First-principles data

crystal & space group & system & method & remark & result \\
\hline
Ga2O3 in the amorphous phase & - & Ga atom (bonded to 4 O; 3.80 Å from the defect) at an O vacancy holding two H (charge +2; as one H on metal and a hydroxyl; the missing O was bonded to 3 Ga; nearest metals Ga at 1.8 Å, Ga at 1.9 Å, Ga at 2.2 Å, Ga at 2.8 Å and Ga at 2.9 Å) & r2SCAN meta-GGA & such values missed their lab check; a learned potential made the glass & ⁷¹Ga NMR quadrupolar coupling parameter C_Q -16.5 MHz; η (EFG) 0.39 \\
gaseous LaCl2(PH3) & - & name: dichloro(phosphine)lanthanum & ωB97M-V//ωB97X-D3(BJ) & not checked against measurements & adiabatic IP 5.28 eV \\
Sc-substituted wurtzite AlN (33.3% cation-site substitution) & - & (0001) film at -2% biaxial strain, one quasi-random Al32Sc16N48 cell, single domain & r²SCAN+rVV10 & not checked against measurements & d33,f (clamped film, out-of-plane) 6.85 pm/V \\
rhodium silicide & #198 & - & PBEsol + non-self-consistent spin-orbit coupling on rescaled r²SCAN geometries & not checked against measurements & area-normalized bulk ballistic conductance G_bal/A along [1-21] at 300 K 0.0995 ×10¹⁵ S/m² \\
O at the coincidence interface between Rh(111) and bilayer graphene & - & one solute atom per 0.81 nm², matched at 13:16 surface cells, rotated by 13.9°, graphene strained by -1.6% and -1.6% & r²SCAN+rVV10 & the same calculation in r2SCAN missed its lab check; an idealized interface, with no sites tried inside the graphene; the host has moments that may be an artifact & W_sep(with solute) − W_sep(clean) per solute atom (Rice-Wang, solute on the graphene fracture surface) 2.99 eV; change in the work of separation per area (solute on the graphene fracture surface) 0.59 J/m² \\
a-Al2O3 with F coverage of 7.2 nm⁻² & - & C atom (bonded to 3 H and Ga, and to Al of the surface) of intact adsorbed GaMe3, coverage 0.90 per nm² & r²SCAN on r²SCAN+rVV10 geometries & one small patch, and a learned potential made the glass; the surface is metastable, as it has a lower form; at best metastable, as a reacted form is lower; a bond of the surface opens & C Bader charge (ground state) -0.76 e; final-state Bader charge of C, including the core-hole charge -1.41 e; extra electrons in the adsorbate's Bader volumes with the core hole relative to the ground state (overestimate of charge transfer) 0.14 \\
a-InGaZnO (In:Ga:Zn = 1:3:2) & - & O atom (bonded to 3 Ga; 2.80 Å from the defect) at an O vacancy (charge +2; the missing O was bonded to 3 Ga; nearest metals Ga at 1.9 Å, Ga at 1.9 Å, Ga at 2.4 Å, Zn at 2.7 Å and Zn at 3.1 Å) & r2SCAN meta-GGA & such values missed their lab check; a learned potential made the glass & nuclear quadrupole coupling constant C_Q of ¹⁷O 4.31 MHz; η (EFG) 0.80 \\
N vacancy with added F near the interface of Al2O3 on GaN(0001) & - & 1.5 Å into the GaN from interface 1, the Ga face, (0001), of GaN against Al2O3 & TASK & one site in one model; a metastable level in HSE06; the same calculation in HSE06 missed its lab check & energy of the +2/+1 transition level relative to the valence-band edge of GaN 2.41 eV; energy of the +1/0 transition level relative to the valence-band edge of GaN 1.38 eV \\
calcium- and silicon-codoped wurtzite Al0.67Sc0.33N, with 2.08% and 2.08% of cation sites occupied, respectively & - & stress-free, one quasi-random Al30Sc16SiCaN48 cell & DFT-LDA & - & static dielectric tensor component ε11 = ε22 at constant strain (3 ∥ c) 9.92; ε∥(0) for E ∥ c at fixed strain 13.81 \\
the gas-phase dissociative electron attachment e⁻ + GaCl2(dmae) → GaCl2⁻ + dmae & - & dmae: 2-dimethylaminoethoxo & ωB97M-V//ωB97X-D3(BJ) & not checked against measurements & thermodynamic threshold (T = 0 K) 1.66 eV \\
the gas-phase dissociation V(NEtMe)3 → V(NEtMe)2 + NEtMe & - & - & B2GP-PLYP-D3(BJ)//ωB97X-D3(BJ) & not checked against measurements & energy required to break the bond at T = 0 K 3.20 eV \\
gaseous TiCl4(PH3) & - & name: tetrachloro(phosphine)titanium & ωB97M-V//ωB97X-D3(BJ) & not checked against measurements & first vertical ionization energy 10.17 eV; EA_v 2.51 eV \\
the reaction Ir(cyclo[CCHCHCHCH])(CO)2* → Ir(CO)2* + cyclo[CCHCHCHCH]* on Si-terminated IrSi(011) (axes b < a < c) & - & - & rev-vdW-DF2 & this method missed its lab check & activation energy (Ea) relative to the adsorbed reactant state 0.78 eV \\
Rh5Y & #191 & - & LAK & not checked against measurements; the lattice has imaginary phonons at 295 K in one or more functionals & G/A (ballistic) across (0001) 1.15 ×10¹⁵ S/m²; G/A (ballistic) across (10-10) 0.858 ×10¹⁵ S/m²; G/A (ballistic) across (11-20) 0.895 ×10¹⁵ S/m²; G/A (ballistic) across (10-11) 1.11 ×10¹⁵ S/m²; mean ballistic G/A, averaged over all planes 1.03 ×10¹⁵ S/m² \\
cubic BAs & F-43m & Ni on B's site, charge -1, 2 unpaired electrons & GGA-PBEsol & from a small supercell, whose images affect the defect strongly; sensitive to a small gap between the defect's levels & smallest eigenvalue of the on-site force-constant matrix of Ni 13.9 eV/Å²; intermediate principal on-site spring constant k_mid of nickel 13.9 eV/Å²; on-site force constant of Ni along the stiffest direction 18.9 eV/Å² \\
CH2CCH adsorbed on the Ir(111) surface & - & - & RPBE//rev-vdW-DF2 & the same calculation in rev-vdW-DF2 missed its lab check & ΔEf [CH4(g)/H2(g) reference] 3.54 eV \\
lutetium monosilicide & #63 & 0.2 at.% excess Lu & PBEsol + dilute-defect thermodynamics & the same calculation in r2SCAN missed its lab check on diffusion in compounds; a lower path may exist & Q_eff (E_f + Em) for diffusion via Si vacancies, ∥ a, 300 °C 4.70 eV; Arrhenius activation energy of Da for the Si antisite-vacancy pair at 300 °C, including defect formation and migration 11.59 eV; effective diffusion activation energy parallel to a at 300 °C, divacancy mechanism, including formation and migration terms 5.50 eV \\
individual HCl molecule on an unsupported, one-atom-thick h-BN membrane perforated by removing one six-atom ring, with each of the 6 rim atoms bonded to one hydrogen atom & - & - & HSE06-D3(BJ) on r²SCAN+rVV10 geometries & r2SCAN+rVV10 missed its lab check on the few such cases measured & E(physisorbed system) − E(clean surface) − E(free adsorbate) -0.215 eV \\
formation of MoO2F and CH3F from MoO2F2 and CH3 via gas-phase abstraction & - & - & ωB97X-D3(BJ) & - & Mo–F interatomic distance for the bond that reacts in the first reactant 1.84 Å; Mayer bond index for the Mo-F bond that reacts in the first reactant 0.82; Hirshfeld charge q_Mo in reactant 1 1.10 e \\
capture of a free electron by vapor-phase AsH2(NCO) with dissociation to AsH2⁻ + NCO & - & - & r²SCAN-D4//ωB97X-D3(BJ) & not checked against measurements & thermodynamic threshold (T = 0 K) 1.88 eV \\
borophosphosilicate glass (Si28B6P4O75, B:P:Si = 3:2:14) & - & reaction Si-O + H2 → Si-H + H-O of one molecule with one Si-O bond, at one 1.62 Å bond picked as typical, with the attacked Si bonded to 4 O, and the leaving O to 2 Si at an angle of 143° to the bond & r²SCAN on r²SCAN+rVV10 geometries & the same calculation in r2SCAN+rVV10 missed its lab check on reaction energies; the glass is a bond-switching model & reaction energy ΔE referenced to the isolated molecule and the bare glass, negative if favorable 1.44 eV \\
Ba-doped polar orthorhombic ZrO2 (Pca2₁) with Ba on 3.12% of cation sites and charge-compensating vacancies on 1.56% of O sites & - & (111) film at -2% biaxial strain, one quasi-random Zr31BaO63 cell, uniform polarization reversal with oxygen crossing the cation planes, through Pbcm & r2SCAN meta-GGA & not checked against measurements & energy barrier for polarization reversal 120.0 meV per formula unit; energy of the switched state relative to the initial state, with the dopant sites unchanged -5.0 meV per formula unit; Ps = ΔP/2 along the c axis 62.4 μC/cm2 \\
gaseous InF2Cl⁺ & - & doublet, cation of: chlorodifluoroindium & ωB97X-D3(BJ) & - & zero-point energy 0.120 eV \\
gaseous CFBr2 & - & name: dibromofluoromethyl radical & CCSD(T)//ωB97X-D3(BJ) & not checked against measurements & first vertical ionization energy 8.79 eV; EA_v 0.93 eV; EA_adiab 2.38 eV; first VDE of the corresponding monoanion 3.48 eV \\
gaseous PtI3 & - & - & PBE0-D3(BJ) & - & shortest centre–ligand Pt–I bond length 2.462 Å; r_max(Pt–I), central atom to ligand 2.492 Å; IAO net atomic charge on the central platinum atom 0.36 e; q_Bader(Pt), central atom 0.07 e \\
an isolated pair of neutral Te and Re atoms & - & lowest electronic state found, head-on collision, by centre-of-mass energy & scalar-relativistic PBE0 & not checked against measurements & minimum internuclear distance at a collision energy of 1000 eV 0.752 Å; minimum internuclear distance at a collision energy of 3000 eV 0.554 Å \\
amorphous InGaZnO4 & - & Ga atom (bonded to 4 O; 3.87 Å from the defect) at interstitial H (charge -1; as a hydroxyl; nearest metals Zn at 2.2 Å, Zn at 2.3 Å, Ga at 2.4 Å, In at 2.7 Å and In at 3.0 Å) & r2SCAN meta-GGA & not checked against measurements; a learned potential made the glass; it may ionize in a larger cell; metals trap two of the electrons, and in HSE06 such forms are almost never as stable as charge +1; includes a lasting rearrangement of the glass; without the cell's charged background, about 0.2 eV higher per unit of positive charge; with the core hole its sign may differ & initial-state Ga 1s binding energy relative to the average for gallium in the defect-free film -0.26 eV; initial-state Ga 1s core-level binding energy shift relative to the same atom in the defect-free structure -0.05 eV \\
electron-induced dipolar dissociation of gaseous TaCl3Br2 into Cl⁻ and TaCl2Br2⁺ & - & - & PBE0-D3(BJ)//ωB97X-D3(BJ) & not checked against measurements & thermodynamic threshold (T = 0 K) 7.07 eV \\
third transition state in the aqueous cleavage of the Si-O bond of Si(OSiH3)F2-OSiH3 (a cluster model of SiO2) by water (helped by HF) & - & 3 further explicit waters, etchant at 1 mol/L, associative path; at this point: H transfer & ωB97M-V/SMD//B3LYP-D4 & - & Wiberg bond order between the central Si and the leaving O 0.69; IAO net charge q(Si) of the central atom 1.97 e; net atomic charge of the leaving O from IAO population analysis -1.01 e \\
bare ruthenium(0001) & - & HfCl4 adsorbed on a full inhibitor layer of CF3COOH (bound by CF3COOH → C2O2F3* + ½ H2; 6.3 per nm²), 1.57 nm² cell, gas at 10 Pa & transition-state theory on optB88-vdW//r²SCAN+rVV10 & not checked against measurements; with estimated vibrations & log10(equilibrium coverage) of the molecularly adsorbed species at 250 °C, as a fraction of sites and with reactions neglected -9.1 \\
SiO* dissociation to O* and Si* on the Mo(110) surface & - & - & harmonic transition-state theory on r²SCAN+rVV10//rev-vdW-DF2 & the same calculation in rev-vdW-DF2 missed its lab check on barriers & log10 of the rate constant of the forward reaction in s⁻¹ at 200 °C 11.8; log10 of the rate constant of the forward reaction in s⁻¹ at 300 °C 12.0; log10 of the rate constant of the forward reaction in s⁻¹ at 400 °C 12.1; log10 of the reverse rate constant in s⁻¹ at 300 °C, per site at unit coverages 2.8; log10 of the probability of reaction per surface impingement from the gas at 300 °C 0.0 \\
amorphous Si3N4 with 4.3 NH2 and 4.3 NH per nm² & - & reaction N-H* + WF6 → N-WF5* + HF at a full inhibitor layer of acetylacetone (enol) (bound by Hacac + NH2* → C5H7O2* + NH3; 3.4 per nm²), 1.16 nm² cell, gas at 10 Pa & transition-state theory on rev-vdW-DF2//r²SCAN+rVV10 & not checked against measurements; a structure isn't fully relaxed; from a constrained structure, not a true saddle; its edge-sharing tetrahedra may be unusually reactive; its electronic state is in doubt; one patch of a glass that a learned potential made; the slab has a lower form; with estimated vibrations & log10 k_fwd (k_fwd in s⁻¹, adsorbed reactant) at 400 °C -15.6 \\